DFT (LDA) gives Al4NPSb2 in Pm an average DOS within approximately ±0.2 eV of the Fermi level of 0.136 states/eV per atom.
hybrid DFT (HSE06) gives CoIrSi$_{2}$ in P2$_{1}$ a calculated VBM–CBM gap of 0.0 eV.
r2SCAN+rVV10 gives tin(II) iodide in P3m1 (remark: without LO-TO splitting) a highest optical phonon frequency at Γ of 152 cm⁻¹.
PET-MAD-S 1.6 (machine-learned potential) predicts that ordered Sn$_{0.375}$Si$_{0.375}$Ge$_{0.25}$ in Cm has a bulk modulus of 60 GPa.
PBEsol+D3(BJ) predicts that Na2LiSe3 in Cm has a hole conductivity effective mass (directional harmonic mean) of 1.115 m0.
DFT-PBEsol predicts that CdBe$_{3}$Te$_{4}$ in P$\bar{4}$3m has a softest optical mode frequency at q = 0 (negative if unstable) of 62.21 cm⁻¹.
LDA+SOC predicts that AlGaNAs in P3m1 (at 6 gigapascals) has a volume per atom of 15 Å3/atom.
DFT (LDA) gives Al$_{5}$B$_{2}$P$_{2}$N$_{5}$ in R3m an average DOS within approximately ±0.4 eV of the Fermi level of 0.104 states/eV per atom.
TASK predicts that V$_{2}$Se$_{5}$ in P2$_{1}$/m has a calculated VBM–CBM gap of 0.0 eV.
DFT-PBEsol predicts that K3Br2ClF6 in C2/m has a volume per atom of 24 Å3/atom.
DFT-PBEsol gives ordered MgSe$_{0.25}$Te$_{0.75}$ in I$\bar{4}$2m (+1.6% biaxial strain in (001), no Poisson relaxation) a softest optical mode frequency at q = 0 (negative if unstable) of 59.20 cm⁻¹, an average ε$_{∞}$ of 5.439, an orientationally averaged refractive index in the long-wavelength limit of 2.332 and a birefringence n$_{∥}$ − n$_{⊥}$ relative to the optic axis of 0.000.
DFT-PBEsol gives V$_{2}$Ta$_{2}$CN in Pm an average DOS within approximately ±0.2 eV of the Fermi level of 0.498 states/eV per atom, a G$_{VRH}$ of 138.4 GPa, a polycrystalline Young's modulus (Hill) of 352.2 GPa, a Drude plasma energy ħω_p averaged over directions of 4.322 eV, a directionally averaged resistivity–mean free path product of 11.41 10⁻¹⁶ Ω m² and a Poisson's ratio (Hill) of 0.272.
PET-OMat-S (machine-learned potential) predicts that In$_{2}$Sc$_{2}$LuN$_{5}$ in Imm2 has a G$_{VRH}$ of 105.6 GPa, a polycrystalline Young's modulus (Hill) of 264.6 GPa, a Poisson's ratio (Hill) of 0.253, an aggregate compressional wave velocity V$_{P}$ of 6.526 km s⁻¹, a S-wave velocity of the polycrystalline material of 3.753 km s⁻¹ and an elastic-constant Debye temperature T$_{D}$ of 534.7 K.
DFT-PBEsol predicts that SnInSb in P6$_{3}$mc (+2.4% [0001] uniaxial strain, lateral dimensions fixed) has a softest optical mode frequency at q = 0 (negative if unstable) of 45.07 cm⁻¹.
MACE-MPA-0 (machine-learned potential) gives Hg$_{5}$Cd$_{2}$Te$_{7}$ in R3m a volume per atom of 37 Å3/atom.
TM gives ZrTiGe in P4/nmm an average DOS within approximately ±0.4 eV of the Fermi level of 0.849 states/eV per atom.